Formula  Space group  System  Theory  Result
Ta₂MoN₅  C2, monoclinic  -  DFT (r2SCAN)  computed energy gap 0.1 eV
Co₃Rh (110) surface  Fm3̄m, cubic  -  DFT (r2SCAN)  work function Φ 4.9 eV
Ca₃La₂As₄  Cmcm, orthorhombic  spin-unpolarized  DFT (r2SCAN)  mean atomic volume 29 A^3/atom
Gd₂Cr₂O₇  I4₁/a, tetragonal  -  r2SCAN+U  maximum atomic magnetic moment μ_max 6.81 Bohr magnetons; Js 1.66 T; FM stabilisation energy against the most favourable competing order 7 meV per magnetic atom
Hg₂ZnO₃  P2₁, monoclinic  -  r2SCAN+rVV10  E_f -0.7 eV/atom
ZnRu2O5  Cc  -  DFT (r2SCAN)  net magnetization 0.0 μB/atom
Ga3SbSeS2  Cm  -  r2SCAN+rVV10  modulus of elasticity in shear 28 GPa; modulus of elasticity 72 GPa
CuMn(CO₃)₂  P1̄, triclinic  -  r2SCAN+U  net magnetization 0.4 μB/atom
ZrRuO4  P21/c  -  DFT (r2SCAN)  maximum atomic magnetic moment μ_max 0.55 Bohr magnetons; Js 0.00 T; FM stabilisation energy against the most favourable competing order -33 meV per magnetic atom
CaMgMnN₂  P3̄m1, trigonal  -  DFT (r2SCAN)  maximum atomic magnetic moment μ_max 3.46 Bohr magnetons; Js 0.00 T
Ge5C2F2  P-3m1  -  r2SCAN+rVV10  net magnetization 0.0 μB/atom
Sc₄As₂S₃  Cm, monoclinic  -  r2SCAN+rVV10  density ρ 3.72 g/cm³; energy relative to competing phases 35 meV atom⁻¹; cohesive energy (E_coh) 5.49 eV/atom; DOS at EF 0.01 per eV per atom